Computed values

skutterudite-type NiP3
functional: rev-vdW-DF2
top of the phonon spectrum, neglecting LO/TO splitting: 416 cm-1
phonon zero-point energy: 0.052 eV/atom
molar vibrational entropy at 298 K (per mole of formula units): 85.3 J/(mol K)

corundum (Al2O3), O-site Se, total spin moment of 1 μB in the +1 charge state and 0 μB in the 0 charge state
functional: HSE06 hybrid DFT
remark: one charge is never the lowest (negative U)
charge-state transition level (+1/0) referenced to the VBM: 2.35 eV
donor ionization energy (+1/0): 5.77 eV

interstitial Li in amorphous InGaZnO4, Fermi level at the middle of the band gap
functional: PBEsol on r2SCAN geometries
remark: not checked against measurements; a learned potential made the glass
equilibrium charge state: 1 e

Cl-terminated Ge(111), reaction SiH4(g) + Cl* → SiH3* + HCl(g) (exchange with a surface group; the two bonds swap partners) at a surface Ge atom, 1.25 nm² surface cell
functional: HSE06-D3(BJ)//r2SCAN+rVV10 with a ωB97M-V cluster correction
remark: not checked against measurements
adsorption energy before reaction, E(adsorbed) − E(separated): -0.16 eV
reaction energy after desorption of the gaseous product, relative to the separated reactants: 0.12 eV
E(adsorbed products) − E(separated reactants), before desorption: -0.06 eV
energy cost of desorbing the gaseous product from the surface: 0.18 eV

reaction Ru(acac)3(g) + 3 chd(g) → Ru(s) + 9/2 cyclo[CH2CH2CH2CH2CHCH](g) + 6 CO(g), acac: acetylacetonate, chd: 1,3-cyclohexadiene
functional: r2SCAN+rVV10//rev-vdW-DF2
remark: this method missed its lab check, putting depositions too far uphill
reaction energy (electronic): 3.92 eV
Gibbs free energy of reaction at 200 °C and 1 bar partial pressure of each gas: -0.99 eV
Gibbs free energy of reaction at 300 °C and 1 bar partial pressure of each gas: -1.94 eV
Gibbs free energy of reaction at 400 °C and 1 bar partial pressure of each gas: -2.86 eV

anatase TiO2 (No. 141), Ti-site vanadium
functional: DD-RSH-CAM
remark: less sure for a partly filled d or f shell; this method missed its lab check
charge-state transition level (+1/0) referenced to the VBM: 1.94 eV
donor ionization energy (+1/0): 2.72 eV
acceptor ionization energy (0/-1): 2.97 eV
charge-state transition level (0/-1) under the CBM: 1.69 eV

LaRu4P12 (Im-3), r2SCAN structure
functional: HSE06 hybrid DFT
ρ₀λ product (constant mean free path approximation): 51.9 ×10⁻¹⁶ Ω m²

methyl-terminated amorphous SiO2 with residual OH (2.8 Si-CH3 and 1.4 OH per nm²), a model of SiOCH, reaction O-H* + Ru(tmm)(CO)3 → O-Ru(CO)3(tmm·H)* (Ru(tmm)(CO)3 = tricarbonyl(trimethylenemethane)ruthenium) at a full inhibitor layer of acetic acid (bound by AcOH + OH* → C2H3O2* + H2O; 0.7 per nm²), 1.45 nm² supercell, gas pressure 10 Pa
functional: transition-state theory on HSE06-D3(BJ)//r2SCAN+rVV10
remark: not checked against measurements; one patch of a glass that a learned potential made; the slab may have a lower form; with estimated vibrations
common logarithm of the forward reaction rate coefficient (per second, from the adsorbed state) at 250 °C: -12.8